amorphous In-Ga-Zn oxide (In:Ga:Zn = 1:3:2), O vacancy holding one H (charge 0; as H on metal; the missing O was bonded to 1 In and 2 Ga; nearest metals Ga at 1.7 Å, In at 2.2 Å, Ga at 2.8 Å, Ga at 2.8 Å and Ga at 3.3 Å) by HSE06 (remark: not checked against measurements; a learned potential made the glass) -> energy relative to the average of the states with one more and one fewer electron (positive means this form is never stable) 1.57 eV
amorphous InGaZnO_x (In/Ga/Zn molar ratio 1/3/6), interstitial H (charge 0; as H on metal; nearest metals Zn at 1.7 Å, Zn at 1.7 Å, Ga at 2.5 Å, Zn at 2.9 Å and In at 3.4 Å) by HSE06 (remark: not checked against measurements; a learned potential made the glass; the structure isn't a minimum in HSE06) -> energy relative to the average of the two neighboring charge states, positive if this configuration is never stable, with only the hydride counted at -1 2.23 eV
amorphous InGaZnO_x (In/Ga/Zn molar ratio 2/2/1), interstitial H (charge 0; as H on metal; nearest metals Zn at 1.7 Å, Ga at 1.9 Å, In at 2.9 Å, Ga at 3.1 Å and In at 3.1 Å) by HSE06 (remark: not checked against measurements; a learned potential made the glass; the structure isn't a minimum in HSE06) -> energy relative to the average of the two neighboring charge states, positive if this configuration is never stable, with only the hydride counted at -1 2.72 eV
amorphous InGaZnO4 generated with a cooling rate of 3 K/ps, O vacancy holding one H (charge 0; as H on metal; the missing O was bonded to 1 In, 1 Ga and 2 Zn; nearest metals Ga at 2.0 Å, In at 2.1 Å, Zn at 2.1 Å, Ga at 2.9 Å and Zn at 3.3 Å) by HSE06 (remark: not checked against measurements; a learned potential made the glass) -> energy relative to the average of the states with one more and one fewer electron (positive means this form is never stable) 1.84 eV
amorphous In-Ga-Zn oxide (In:Ga:Zn = 1:1:2), interstitial H (charge 0; as H on metal; nearest metals Zn at 1.7 Å, In at 1.8 Å, Zn at 2.7 Å, Ga at 3.3 Å and In at 3.4 Å) by HSE06 (remark: not checked against measurements; a learned potential made the glass; the structure isn't a minimum in HSE06) -> energy relative to the average of the two neighboring charge states, positive if this configuration is never stable, with only the hydride counted at -1 2.35 eV
amorphous InGaZnO_x (In/Ga/Zn molar ratio 3/2/1), O vacancy with one H 3.3 Å away (charge 0; as H on metal; the missing O was bonded to 1 Ga and 3 Zn; the metals nearest to the vacant site are Ga at 1.7 Å, In at 1.9 Å, Zn at 2.2 Å, Ga at 3.3 Å and In at 3.8 Å) by HSE06 (remark: not checked against measurements; a learned potential made the glass) -> energy relative to the average of the states with one more and one fewer electron (positive means this form is never stable) 1.12 eV
amorphous In-Zn oxide (In:Zn = 1:3), interstitial H (charge 0; as H on metal; nearest metals Zn at 1.7 Å, Zn at 2.0 Å, Zn at 2.2 Å, Zn at 2.7 Å and Zn at 2.8 Å) by HSE06 (remark: not checked against measurements; a learned potential made the glass; the structure isn't a minimum in HSE06) -> energy relative to the average of the two neighboring charge states, positive if this configuration is never stable, with only the hydride counted at -1 1.92 eV
In-Zn-O in the amorphous phase (In:Zn at. ratio 1:1), interstitial H (charge 0; as H on metal; nearest metals Zn at 1.8 Å, Zn at 1.8 Å, In at 2.9 Å, In at 3.0 Å and Zn at 3.2 Å) by HSE06 (remark: not checked against measurements; a learned potential made the glass; the structure isn't a minimum in HSE06) -> energy relative to the average of the two neighboring charge states, positive if this configuration is never stable, with only the hydride counted at -1 2.21 eV